Calculated properties

Formula  Symmetry  Functional  Result
Ca2Cu2Ga  Immm, no. 71  r2SCAN  net moment 0.00 μB per atom
CaCuGe2O6  C2/c, no. 15  r²SCAN+U with independent particles and r²SCAN+U's gap  spread of the onset of absorption between polarisations 0.06 eV; electronic permittivity by independent particles 3.71; absorption coefficient at 589 nm 0.00 per μm; limiting solar efficiency of a film 30 nm thick 1.86 %